Calculated properties

Pm-3m NbRh3(100) on Fd-3m ZnGa2O4(100) by r2SCAN+rVV10 (remark: this method failed a lab check: work of separation) → work of separation 2.77 J/m²
Ag(001) coating on KCl(001) by r2SCAN+rVV10 → spacing 2.98 Å
Ru5ZnSi4 (P4/mmm) by DFT (r2SCAN) → least unscreened plasma energy over polarisations 3.34 eV
C3Ca4S (P-1, No. 2) by DFT (r2SCAN) → states at the Fermi level per eV per atom of its element (Ca 3d) 0.034, states at the Fermi level per eV per atom of its element (C 2p) 0.007, states at the Fermi level per eV per atom of its element (S 3p) 0.005